Task: estimate the PBEsol on r2SCAN+rVV10 geometries result for a free-standing (001) film of 6 cation layers cut from polar orthorhombic (Pca21) Hf0.5Zr0.5O2 (polar axis c, Hf and Zr in alternate planes, 1×2 cell, with 2 × (OH⁻ added on the positive face and H⁺ added on the negative face), doped with 2 Sm for Hf and 1 O vacancy per 53 Å² cell, dopants in the outermost cation layer at the polarization's positive face) (remark: the same calculation in r2SCAN+rVV10 missed its lab check; includes a lasting rearrangement of the host; the doped film is only metastable with the dopants in the middle; includes a rearrangement of a face with the dopants in the middle).
Answer: segregation energy from the film's middle (negative if favorable) -0.350 eV per Sm